Calculated properties

* TaF5(ads) on clean Co(0001), associative (non-dissociative) adsorption at 1.19 nm⁻²: r2SCAN+rVV10 shortest bond from adsorbate Ta to surface Co 2.66 angstrom, shortest bond from adsorbate F to surface Co 2.07 angstrom, largest change in Ta-F bond length on adsorption 0.112 angstrom